4H-silicon carbide, V(C)-V(C) associate, on the quasi-cubic site of C and the quasi-cubic site of C, net spin 0 μB at charge 0 and 1 μB at charge -1; hybrid DFT (HSE06); offset ΔQ of the potential energy curve minima for charge states 0 and -1: 1.61 amu^½ Å; largest atomic displacement between the 0 and -1 charge states: 0.17 angstrom
diamond cubic silicon, Nbᵢ defect, net spin 3 μB at charge +2 and 2 μB at charge +1; HISS; offset ΔQ of the potential energy curve minima for charge states +2 and +1: 0.91 amu^½ Å; largest atomic displacement between the +2 and +1 charge states: 0.06 angstrom
beta-silicon nitride, Irᵢ defect, net spin 1 μB at charge +2 and 2 μB at charge +1; DD-r²SCAN; offset ΔQ of the potential energy curve minima for charge states +2 and +1: 1.86 amu^½ Å; largest atomic displacement between the +2 and +1 charge states: 0.20 angstrom
baddeleyite-type hafnia, Na(Hf) defect, net spin 1 μB at charge -2 and 0 μB at charge -3; hybrid DFT (HSE06) (remark: one charge is never the lowest (negative U)); offset ΔQ of the potential energy curve minima for charge states -2 and -3: 3.54 amu^½ Å; largest atomic displacement between the -2 and -3 charge states: 0.26 angstrom